Calculated properties

Compound  Symmetry  System  Theory  Remark  Valence band maximum below the vacuum level [eV]
Y2Sc2AlN5  C2/m  (100) surface, 18.8 Å film  r²SCAN  -  2.75
BaAuSbSe3  P21/m  (010) surface, 4.1 Å film  rev-vdW-DF2  -  5.02
HfSnS4  Pmc2_1, No. 26  two-dimensional structure, 2-layer-thick film  HSE06+D3  -  7.25
Ga3AlPAs3  P3m1  (11-20) surface, 5.9 Å film  AM05  -  5.31
Ag2HgSI2  Cmc2_1, No. 36  (1 0 0) surface plane, film 20.3 angstroms in thickness  r²SCAN  -  6.11
NbN (niobium mononitride)  I4_1md, No. 109  (1 1 0) surface plane, film 5.1 angstroms in thickness  r²SCAN  -  2.96
Al3B2P4As  Cm, No. 8  (0 1 0) surface plane, film 3.6 angstroms in thickness  r²SCAN  -  5.78
SrCa2Te3  Immm, No. 71  (0 1 0) surface plane, film 12.8 angstroms in thickness  optB88-vdW  -  4.79
CdHgS2  Pna2_1, No. 33  (1 0 0) surface plane, film 14.3 angstroms in thickness  HSE06  -  6.27
In2MnZr2S6  C2/m, No. 12  (0 1 0) surface plane, film 5.4 angstroms in thickness  HISS  not the ground state; doubtful  5.49
Mg3ZnO4  P4/nmm, No. 129  (1 0 0) surface plane, film 7.5 angstroms in thickness  r2SCAN+rVV10  -  4.45
Zn2GaNO2  Cmc2_1, No. 36  (1 0 0) surface plane, film 9.6 angstroms in thickness  r2SCAN+D4  -  5.73
In2ZrSe3  P21/m  sheet, 2 layers  LDA  -  4.23
LiInI4O12  -  Ge substituting for I (site 2 of 2) in a sheet, 1 in 8  r²SCAN  doubtful  7.33
In3Al2Sb5  I-4m2, No. 119  (1 0 0) surface plane, film 4.5 angstroms in thickness  PBEsol  -  4.86
AgNiO2 (silver nickel oxide)  C2/c, No. 15  (0 0 1) surface plane, film 5.0 angstroms in thickness  HSE12  doubtful: this k-mesh is coarse for a metal  6.44
In5N2P3  Cm, No. 8  (0 1 0) surface plane, film 7.8 angstroms in thickness  LDA  -  5.43
YFBr2  Immm  sheet, 4 layers  rev-vdW-DF2  -  7.57
BeHgS2  Pna2_1, No. 33  (1 0 0) surface plane, film 16.0 angstroms in thickness  HSE12s  -  6.67
RbIF  -  slab cut parallel to the (101) plane, film thickness ~8 Å, plane indexed on the ordered lattice, Cs replacing the outermost Rb atoms  LDA  -  4.17
In3P2Sb  Cmc21  (110) surface, 4.2 Å film  LDA  -  5.54
CsRbBi2S4  C2, No. 5  (1 0 0) surface plane, film 15.7 angstroms in thickness  r²SCAN  -  4.66
thortveitite-type manganese(II) pyroarsenate  -  (1 1 0) surface plane, film 5.2 angstroms in thickness  LDA  not the ground state  5.87
SrO2  Cmcm  (100) surface, 7.7 Å film  HSE06  -  5.08
Cd3S2Te  P63mc  (10-10) surface, 3.7 Å film  r²SCAN  -  5.33
InAlS3  Cmc2_1, No. 36  two-dimensional structure, 2-layer-thick film  HSE06+D3  -  7.58
BeZn2Te3  -  slab cut parallel to the (100) plane, approximately 8 Å thick, {110} in cubic notation, with sulfur replacing the outermost tellurium  HSE06  -  5.91
CuPbAsO4  P-1, No. 2  (0 0 1) surface plane, film 15.0 angstroms in thickness  r²SCAN  -  6.43
SrCaZnAs2  Cmc2_1, No. 36  (1 0 0) surface plane, film 8.5 angstroms in thickness  r²SCAN  -  3.82
In2Al3P4Sb  R3m, No. 160  (11-20) surface plane, film 4.1 angstroms in thickness  TASK  -  5.89
CdZnO2  Cmc2_1, No. 36  (0 1 0) surface plane, film 12.6 angstroms in thickness  r²SCAN  -  5.53
MgZn2S2Te  Imm2  (100) surface, 4.0 Å film  r2SCAN+D4  -  5.56